First-principles data

rev-vdW-DF2 run on a-SiO2 (4.1 OH/nm²), band of the umbrella of CH3 bonded to C (one mode per cell) at the reacting site before the step O-H* + O-Si(nPr)Cl2* → (O)2Si(nPr)Cl* + HCl (earlier: Si(nPr)Cl3 binds at O-H and loses Cl as HCl), 1.5 nm² cell (remark: not checked against measurements; one small patch, and a learned potential made the glass) finished: out-of-plane IR intensity per cell = 0.0 km/mol